Formula  System  Method  Remark  Decadic logarithm of the ZPVE-corrected rate constant of the reverse reaction in s⁻¹ at 125 °C  Decadic logarithm of the ZPVE-corrected rate constant of the reverse reaction in s⁻¹ at 400 °C
C dangling bond with three Si back bonds near the interface of SiO2 on 4H-SiC{0001} polar faces  0.8 Å into the 4H-SiC from interface 2, the C face, (000-1), of 4H-SiC against SiO2, total charge 0, reaction: C• + H2 → C-H + H  r2SCAN + transition-state theory with a kT/h prefactor  one path at one site in one model; the H2 is bound to the site; the released atom ends up bonded, not free; the same calculation in HSE06 missed its lab check  3.7  7.7